## TiMgSi2O7 (space group C2, monoclinic)
r²SCAN results
lattice constant a: 6.440 Å
lattice constant b: 8.128 Å
lattice constant c: 4.658 Å
density: 3.374 g/cm³
mean distance to the nearest neighbour: 1.686 Å
β of the conventional cell: 104.1 °

## Ga6Te2Se3S (space group P3m1, trigonal)
SevenNet-0+D3(BJ) (machine-learned potential) results
bulk modulus: 27 GPa